| compound | functional | Eb [eV] | common logarithm of the drift in threshold voltage in mV | log10 of the gate leakage J_leak in A cm⁻² | common logarithm of the RTN level in µV |
|---|---|---|---|---|---|
| threefold F in HfO2, 2 nm on 1 nm of SiO2 with a dipole of +0.2 V | VASP (HSE06 single points, Freysoldt) | 0.000 | -1.20 | -2.07 | 1.90 |